Calculated properties

Formula	Case	Theory	Remark	Result
monoclinic (P21/c) HfO2 with Ta on 6.25% of cation sites and N on 3.12% of anion sites	stress-free, Hf30Ta2O62N2 SQS supercell, one configuration	r2SCAN+rVV10	-	effective coordination number of Ta 6.4; mean bond length of Ta 2.056 Å; effective coordination number of Hf 6.7; mean bond length of Hf 2.127 Å; effective coordination number of O 3.4; mean bond length of O 2.123 Å
calcium and tantalum co-doped tetragonal-phase ZrO2 (P42/nmc), at 3.12% and 6.25% of cation sites, respectively	stress-free, Zr29Ta2CaO64 SQS supercell, one configuration	r2SCAN+rVV10	-	effective coordination number of Ta 4.7; mean bond length of Ta 1.952 Å; effective coordination number of Zr 6.7; mean bond length of Zr 2.156 Å; effective coordination number of Ca 7.7; mean bond length of Ca 2.340 Å
KTaO3 perovskite	(001) film at +3% biaxial strain, space group Amm2	r2SCAN+rVV10	not checked against measurements	effective coordination number of Ta 5.3; largest displacement of Ta from its ideal site 0.19 Å; largest displacement of O from its ideal site 0.03 Å
tetragonal (P42/nmc) Hf0.5Zr0.5O2 with Gd on 12.5% of the cation sites and Ta on 12.5% of the cation sites	stress-free, one quasi-random Hf12Zr12Gd4Ta4O64 cell	r2SCAN+rVV10	-	effective coordination number of Ta 4.9; mean bond length of Ta 1.951 Å; effective coordination number of O 3.1; mean bond length of O 2.134 Å
polar orthorhombic (Pca21) Hf0.5Zr0.5O2 with Sc on 3.12% of the cation sites and Ta on 3.12% of the cation sites	stress-free, one quasi-random Hf15Zr15ScTaO64 cell	r2SCAN+rVV10	-	effective coordination number of Ta 6.6; mean bond length of Ta 2.045 Å; effective coordination number of O 3.4; mean bond length of O 2.133 Å
Ta/N co-doped HfO2 (antipolar o-phase, Pbca, 12.5% Ta on cation sites, 6.25% N on anion sites)	stress-free, Hf28Ta4O60N4 SQS supercell, one configuration	r2SCAN+rVV10	-	effective coordination number of Ta 6.8; mean bond length of Ta 2.075 Å; effective coordination number of Hf 6.8; mean bond length of Hf 2.135 Å; effective coordination number of N 3.8; mean bond length of N 2.100 Å
Ta/N co-doped Hf0.5Zr0.5O2 (antipolar o-phase, Pbca, 6.25% Ta on cation sites, 3.12% N on anion sites)	stress-free, Hf15Zr15Ta2O62N2 SQS supercell, one configuration	r2SCAN+rVV10	-	effective coordination number of Ta 6.8; mean bond length of Ta 2.066 Å; effective coordination number of Hf 6.8; mean bond length of Hf 2.135 Å; effective coordination number of Zr 6.8; mean bond length of Zr 2.151 Å
Hf0.5Zr0.5O2 with the monoclinic P21/c structure and dual cation substitution by La (12.5%) and Ta (12.5%)	stress-free, Hf12Zr12La4Ta4O64 SQS supercell, one configuration	r2SCAN+rVV10	-	effective coordination number of Ta 6.4; mean bond length of Ta 2.044 Å; effective coordination number of O 3.2; mean bond length of O 2.137 Å
tetragonal (P42/nmc) Hf0.5Zr0.5O2 with Ga on 3.12% of the cation sites and Ta on 3.12% of the cation sites	stress-free, one quasi-random Hf15Zr15GaTaO64 cell	r2SCAN+rVV10	-	effective coordination number of Ta 5.8; mean bond length of Ta 2.011 Å; effective coordination number of O 3.2; mean bond length of O 2.123 Å
Ta/N co-substituted polar orthorhombic ZrO2, Ta at 6.25% of the cation sublattice and N at 3.12% of the anion sublattice	stress-free, Zr30Ta2O62N2 SQS supercell, one configuration	r2SCAN+rVV10	-	effective coordination number of Ta 6.4; mean bond length of Ta 2.057 Å; effective coordination number of Zr 6.7; mean bond length of Zr 2.147 Å; effective coordination number of O 3.4; mean bond length of O 2.140 Å
tetragonal (P42/nmc) phase of HfO2 with cation-site Ta on 3.12% of cation sites and anion-site N on 1.56% of anion sites	stress-free, Hf31TaO63N SQS supercell, one configuration	r2SCAN+rVV10	the tetragonal cell is distorted, and is tetragonal only on average; the atoms moved further after the cell was relaxed, which leaves some stress	effective coordination number of Ta 4.8; mean bond length of Ta 1.967 Å; effective coordination number of Hf 6.5; mean bond length of Hf 2.127 Å; effective coordination number of O 3.2; mean bond length of O 2.123 Å
tetragonal (P42/nmc) phase of ZrO2 with cation-site Ta on 3.12% of cation sites and anion-site N on 1.56% of anion sites	stress-free, Zr31TaO63N SQS supercell, one configuration	r2SCAN+rVV10	-	effective coordination number of Ta 4.5; mean bond length of Ta 1.959 Å; effective coordination number of Zr 6.7; mean bond length of Zr 2.155 Å; effective coordination number of O 3.3; mean bond length of O 2.150 Å
Al,Ta-codoped polar orthorhombic Hf0.5Zr0.5O2 (Pca2₁) with 6.25% Al and 6.25% Ta on the cation sites	stress-free, Hf14Zr14Al2Ta2O64 SQS supercell, one configuration	r2SCAN+rVV10	-	effective coordination number of Ta 6.5; mean bond length of Ta 2.035 Å; effective coordination number of O 3.3; mean bond length of O 2.111 Å
monoclinic (P21/c) Hf0.5Zr0.5O2 with In on 3.12% of the cation sites and Ta on 3.12% of the cation sites	stress-free, one quasi-random Hf15Zr15InTaO64 cell	r2SCAN+rVV10	-	effective coordination number of Ta 6.6; mean bond length of Ta 2.044 Å; effective coordination number of O 3.4; mean bond length of O 2.132 Å
rutile TiO2 codoped with 1 Sr_Ti and 2 Ta_Ti per 8 f.u.	lowest-energy arrangement identified, zero stress, space group Cm (No. 8)	r2SCAN+rVV10	not checked against measurements	effective coordination number of Ta 5.4; largest displacement of Ta from its ideal site 0.25 Å; mean bond length of Sr 2.363 Å; shortest bond of Sr 2.348 Å; effective coordination number of Sr 6; largest displacement of Sr from its ideal site 0.08 Å
perovskite SrTiO3:Zn,Ta (1 Zn_Ti + 2 Ta_Ti per 4 f.u.)	most stable of the configurations tested, unstressed, P1 space group	r2SCAN+rVV10	not checked against measurements	effective coordination number of Ta 5.9; largest displacement of Ta from its ideal site 0.01 Å; mean bond length of Ti 1.970 Å; shortest bond of Ti 1.956 Å; effective coordination number of Ti 6; largest displacement of Ti from its ideal site 0.01 Å
monoclinic (P21/c) ZrO2 with Ta on 12.5% of cation sites and N on 6.25% of anion sites	stress-free, Zr28Ta4O60N4 SQS supercell, one configuration	r2SCAN+rVV10	-	effective coordination number of Ta 6.6; mean bond length of Ta 2.072 Å; effective coordination number of Zr 6.7; mean bond length of Zr 2.142 Å; effective coordination number of O 3.4; mean bond length of O 2.133 Å
rutile TiO2 codoped with 1 La_Ti and 1 Ta_Ti per 16 f.u.	most stable of the configurations tested, unstressed, P1 space group	r2SCAN+rVV10	not checked against measurements; the rutile cell is partly reconstructed; the rutile cell can't hold a distortion that may lower it	effective coordination number of Ta 5.9; largest displacement of Ta from its ideal site 0.13 Å; mean bond length of La 2.311 Å; shortest bond of La 2.247 Å; effective coordination number of La 6.1; largest displacement of La from its ideal site 0.38 Å
polar orthorhombic (Pca21) Hf0.5Zr0.5O2 with In on 6.25% of the cation sites and Ta on 6.25% of the cation sites	stress-free, one quasi-random Hf14Zr14In2Ta2O64 cell	r2SCAN+rVV10	-	effective coordination number of Ta 6.6; mean bond length of Ta 2.045 Å; effective coordination number of O 3.4; mean bond length of O 2.132 Å
Al,Ta-codoped polar orthorhombic Hf0.5Zr0.5O2 (Pca2₁) with 12.5% Al and 12.5% Ta on the cation sites	stress-free, Hf12Zr12Al4Ta4O64 SQS supercell, one configuration	r2SCAN+rVV10	-	effective coordination number of Ta 6.1; mean bond length of Ta 2.016 Å; effective coordination number of O 3.1; mean bond length of O 2.077 Å
non-polar Pbcn phase of Hf0.5Zr0.5O2 with 6.25% of the cations replaced by Gd and 6.25% by Ta	stress-free, Hf14Zr14Gd2Ta2O64 SQS supercell, one configuration	r2SCAN+rVV10	-	effective coordination number of Ta 5.6; mean bond length of Ta 1.985 Å; effective coordination number of O 2.8; mean bond length of O 2.084 Å